First-principles data

Tl2PdI4 in P4/mmm by r2SCAN+rVV10 → density 6.14 g/cm^3, energy relative to the most stable decomposition products 34 meV/atom, E_coh 2.63 eV/atom
ZnSiSbAs in I212121 by r2SCAN+rVV10 → density 5.02 g/cm^3, energy relative to the most stable decomposition products 553 meV/atom, E_coh 2.69 eV/atom, total DOS at the Fermi energy 0.51 per eV per atom
CaAg2Ge2 in I4/mmm by r2SCAN → density 6.54 g/cm^3, energy relative to the most stable decomposition products 15 meV/atom, E_coh 3.44 eV/atom, total DOS at the Fermi energy 0.27 per eV per atom
BaPtGe2 in Cmcm by r2SCAN → density 8.47 g/cm^3, energy relative to the most stable decomposition products 39 meV/atom, E_coh 4.64 eV/atom, total DOS at the Fermi energy 0.52 per eV per atom
Zr3Ti3MoSb2 in P-62m by r2SCAN → density 6.93 g/cm^3, E_coh 5.12 eV/atom, total DOS at the Fermi energy 0.751 per eV per atom
La4Si3 in P-1 by r2SCAN → density 5.59 g/cm^3, energy relative to the most stable decomposition products 68 meV/atom, E_coh 4.94 eV/atom, total DOS at the Fermi energy 0.49 per eV per atom
YTaO4 in Cmc21 by r2SCAN → density 7.05 g/cm^3, energy relative to the most stable decomposition products 89 meV/atom, E_coh 7.38 eV/atom; vs experimental value: YTaO4 (phase not stated): density 7.5 g/cm³ (Nb-activated phosphor)
double perovskite Ba2LuTaO6 by r2SCAN → density 8.19 g/cm^3, energy relative to the most stable decomposition products -100 meV/atom, E_coh 6.83 eV/atom
CuScTe2 in P63mc by PBE → density 5.73 g/cm^3, energy relative to the most stable decomposition products 35 meV/atom, E_coh 3.87 eV/atom
HgCdPb3 in I4mm by r2SCAN → density 11.09 g/cm^3, energy relative to the most stable decomposition products 24 meV/atom, E_coh 1.97 eV/atom, total DOS at the Fermi energy 0.41 per eV per atom
ZrSiH in Cmcm by r2SCAN → density 5.38 g/cm^3, energy relative to the most stable decomposition products 111 meV/atom, E_coh 4.77 eV/atom, total DOS at the Fermi energy 0.37 per eV per atom
Pd2HgH2 in I4/mmm by r2SCAN → density 12.16 g/cm^3, energy relative to the most stable decomposition products 42 meV/atom, E_coh 2.77 eV/atom, total DOS at the Fermi energy 0.196 per eV per atom
KCaIrH6 in P3m1 by r2SCAN → density 3.88 g/cm^3, E_coh 3.23 eV/atom
CaHgSn2O6 in Pmn21 by r2SCAN → density 7.65 g/cm^3, energy relative to the most stable decomposition products 37 meV/atom, E_coh 4.47 eV/atom
BiTiS2 in R-3m by r2SCAN → density 6.04 g/cm^3, energy relative to the most stable decomposition products 35 meV/atom, total DOS at the Fermi energy 0.56 per eV per atom
MgSb2Te3I2 in P-3m1 by r2SCAN+rVV10 → density 5.50 g/cm^3, energy relative to the most stable decomposition products 6 meV/atom, E_coh 2.76 eV/atom
TaI2ClF6 in C2/c by rev-vdW-DF2 → density 4.30 g/cm^3, energy relative to the most stable decomposition products 66 meV/atom
Sr3Tl2I2 in I4/mmm by r2SCAN+rVV10 → density 6.21 g/cm^3, E_coh 2.99 eV/atom, total DOS at the Fermi energy 0.329 per eV per atom
CaBeSi in P63/mmc by r2SCAN+rVV10 → density 2.26 g/cm^3, energy relative to the most stable decomposition products 28 meV/atom, E_coh 4.05 eV/atom, total DOS at the Fermi energy 0.21 per eV per atom
Cs2(NO3)F in Cm by r2SCAN → density 3.70 g/cm^3, energy relative to the most stable decomposition products 45 meV/atom, E_coh 3.76 eV/atom
PrPdSi3 in I4mm by r2SCAN → density 6.08 g/cm^3, energy relative to the most stable decomposition products 46 meV/atom, total DOS at the Fermi energy 0.28 per eV per atom
SiHClF6 in P1 by r2SCAN+D4 → density 2.00 g/cm^3
Li4Zn5Si3 in Amm2 by r2SCAN+rVV10 → density 4.35 g/cm^3, E_coh 2.56 eV/atom, total DOS at the Fermi energy 0.20 per eV per atom
La2Zn17 in R-3m by r2SCAN → density 7.46 g/cm^3, energy relative to the most stable decomposition products -2 meV/atom, E_coh 2.03 eV/atom, total DOS at the Fermi energy 0.21 per eV per atom